DFT results

DFT (r2SCAN) run on BaCu2Ga5(010) surface (Immm, #71), 7.1 Å thin film finished: density of states within about 0.2 eV of the Fermi level = 0.320 states/eV per atom
DFT (r2SCAN) run on Sc3AsS2(10-10) surface (P-3m1, #164), 9.6 Å thin film finished: density of states within about 0.2 eV of the Fermi level = 0.499 states/eV per atom
hybrid DFT (HSE06) run on ZrRh5In4 (P4/mmm), (110) surface, 4.6 Å film finished: density of states within about 0.2 eV of the Fermi level = 0.430 states/eV per atom
r2SCAN+SOC run on Ti6SnSb2(10-10) surface (P-62m, #189), 6.2 Å thin film finished: density of states within about 0.2 eV of the Fermi level = 1.613 states/eV per atom
hybrid DFT (HSE06) run on Rh3NiGa2(110) surface (P4/mmm, #123), 8.4 Å thin film finished: density of states within about 0.2 eV of the Fermi level = 0.254 states/eV per atom, largest spin moment on one atom = 1.412 μB
hybrid DFT (HSE06) run on NbPd2(010) surface (Immm, #71), 5.9 Å thin film finished: density of states within about 0.2 eV of the Fermi level = 0.667 states/eV per atom
DFT (r2SCAN) run on calcium, thin film exposing the (0001) face, around 13 angstroms thick, outermost calcium swapped out for cadmium finished: density of states within about 0.2 eV of the Fermi level = 0.886 states/eV per atom
hybrid DFT (HSE06) run on Ru3NiAl6 (Amm2), (010) surface, 4.3 Å film (remark: doubtful) finished: density of states within about 0.2 eV of the Fermi level = 0.470 states/eV per atom
DFT (PBEsol) run on Co2Pt6Ni (Fmmm, #69) finished: density of states within about 0.2 eV of the Fermi level = 0.960 states/eV per atom, spin polarisation near the Fermi level = -44.81 %, shear modulus (Hill average) = 113.1 GPa, Young's modulus (Hill average) = 297.0 GPa, largest spin moment on one atom = 2.028 μB, Poisson's ratio (Hill average) = 0.313
DFT (PBEsol) run on CaCo2Si2(100) surface (I4/mmm, #139), 7.7 Å thin film finished: density of states within about 0.2 eV of the Fermi level = 0.609 states/eV per atom
DFT (PBEsol) run on TaW6, thin film exposing the (10-10) face, parent-cubic {541} orientation, with a thickness of about 10 Å finished: density of states within about 0.2 eV of the Fermi level = 0.701 states/eV per atom
DFT (r2SCAN) run on SrPt2CuSi2 (P-3m1), (10-10) surface, 10.8 Å film (remark: doubtful) finished: density of states within about 0.2 eV of the Fermi level = 0.345 states/eV per atom
r2SCAN+D4 run on SrAu2AgZn2 (P-3m1), (11-20) surface, 6.7 Å film (remark: doubtful) finished: density of states within about 0.2 eV of the Fermi level = 0.259 states/eV per atom
r2SCAN+D3(BJ) run on NbW2Mo2S10 (Cm), sheet, 2 layers finished: density of states within about 0.2 eV of the Fermi level = 0.238 states/eV per atom
DFT (PBEsol) run on Ir3Cu2(10-11) surface (R-3m, #166), 6.9 Å thin film finished: density of states within about 0.2 eV of the Fermi level = 1.118 states/eV per atom
DFT (r2SCAN) run on NbRu3 (I4/mmm, #139) finished: density of states within about 0.2 eV of the Fermi level = 0.994 states/eV per atom, mean Fermi velocity = 4.872 10⁵ m/s
DFT (PBEsol) run on SmB2C2 (P4/mbm) finished: density of states within about 0.2 eV of the Fermi level = 1.462 states/eV per atom, spin polarisation near the Fermi level = 94.10 %, largest spin moment on one atom = 5.377 μB
DFT (r2SCAN) run on CoPtNi3Al3 (P4mm), (110) surface, 10.0 Å film finished: density of states within about 0.2 eV of the Fermi level = 0.621 states/eV per atom
DFT (PBEsol) run on Zr5Fe4Rh(110) surface (P4/mmm, #123), 4.5 Å thin film finished: density of states within about 0.2 eV of the Fermi level = 1.189 states/eV per atom, spin polarisation near the Fermi level = -38.62 %, largest spin moment on one atom = 1.655 μB
HSE12 run on Zr5TiZn4 (P4/mmm, #123) finished: density of states within about 0.2 eV of the Fermi level = 0.464 states/eV per atom
TASK run on Co2N (Pnnm) (remark: doubtful: the average over energy may be far from the value at the Fermi level itself, and can even change the other way) finished: density of states within about 0.2 eV of the Fermi level = 0.822 states/eV per atom
hybrid DFT (HSE06) run on Ta2Pd4Au3(001) surface (C2/m, #12), 16.3 Å thin film finished: density of states within about 0.2 eV of the Fermi level = 0.319 states/eV per atom
DFT (r2SCAN) run on La3Rh2PtSn3(10-10) surface (P-62m, #189), 6.5 Å thin film finished: density of states within about 0.2 eV of the Fermi level = 0.554 states/eV per atom
r2SCAN+SOC run on YTi2Rh2(100) surface (I4/mmm, #139), 4.2 Å thin film finished: density of states within about 0.2 eV of the Fermi level = 1.157 states/eV per atom